According to r²SCAN+SOC, electron carriers in Zn<sub>4</sub>OS<sub>3</sub> (P-43m) has a thermopower at 600 K for a doping level of 1e+18 cm⁻³ of -381 μV/K, a thermopower at 600 K for a doping level of 1e+19 cm⁻³ of -194 μV/K and a thermopower at 600 K for a doping level of 1e+20 cm⁻³ of -66 μV/K.